Calculated properties

formula & functional & remark & result \\
\hline
homoepitaxial Ag adatom on Ag(100) & r²SCAN+rVV10 & this method missed its lab check on barriers & lowest hopping diffusion barrier 0.542 eV; surface exchange barrier 0.702 eV \\
individual Si adatom on the bare Ta-terminated (0001) face of θ-phase TaN & r²SCAN+rVV10 & this method missed its lab check on barriers; the slab's magnetism may be an artefact & lowest hopping diffusion barrier 0.316 eV \\
Mn adatom on Ta(110) & RPBE & the same calculation in r2SCAN+rVV10 missed its lab check on barriers & lowest hopping diffusion barrier 0.333 eV \\
Ni adatom on W(110) & r²SCAN+rVV10 & this method missed its lab check on barriers & lowest hopping diffusion barrier 0.491 eV \\